## monoclinic HfO2 (P21/c, #14), complex of an interstitial N atom and a Zr dopant on a Hf site, C1 geometry, q = +3
r²SCAN results
remark: the structure may be metastable in r2SCAN
mean bond length d_N–O from the defect N to its 3 nearest O atoms (96-atom host supercell, 1×1×1 k-mesh): 1.423 Å
total magnetic moment (spin contribution): 0 μB